{"formula": "HfZrC", "sg": "Pmn21, No. 31", "xc": "PET-OMat-S (machine-learned potential)", "formation energy [eV per atom]": -0.65}
{"formula": "CoNiSi4", "sg": "R-3m, No. 166", "xc": "PBE", "remark": "doubtful: it includes the strain energy of another functional's geometry", "formation energy [eV per atom]": -0.39}
{"formula": "ordered ScTa0.5Nb0.5O4", "sg": "Immm, No. 71", "xc": "SevenNet-0 (machine-learned potential)", "formation energy [eV per atom]": -3.10}
{"formula": "Zr3RuW2Si3", "sg": "Amm2, No. 38", "xc": "r2SCAN", "remark": "doubtful: it includes the strain energy of another functional's geometry", "formation energy [eV per atom]": -0.73}
{"formula": "ZnGaAlO4", "sg": "Imma, No. 74", "xc": "PBE+D3(BJ)", "remark": "doubtful: it includes the strain energy of another functional's geometry", "formation energy [eV per atom]": -2.23}
{"formula": "Ba2LaNbO6", "sg": "C2/m", "xc": "PBEsol", "formation energy [eV per atom]": -3.11}
{"formula": "BaCa2Ta3O9", "sg": "P-3m1, No. 164", "xc": "SevenNet-l3i5 (machine-learned potential)", "formation energy [eV per atom]": -2.80}
{"formula": "TaNbAsP", "sg": "Pc", "xc": "r2SCAN", "formation energy [eV per atom]": -0.87}
{"formula": "Nb3VN4", "sg": "P-6m2, No. 187", "xc": "PBEsol", "formation energy [eV per atom]": -1.30}
{"formula": "MgCdZn4O6", "sg": "Cm, No. 8", "xc": "r2SCAN", "remark": "doubtful: it includes the strain energy of another functional's geometry", "formation energy [eV per atom]": -1.74}
{"formula": "Mg3Al2S6", "sg": "Pnnm", "xc": "PBE", "formation energy [eV per atom]": -1.26}
{"formula": "VMoN2", "sg": "P-3m1, No. 164", "xc": "PBE", "formation energy [eV per atom]": -0.77}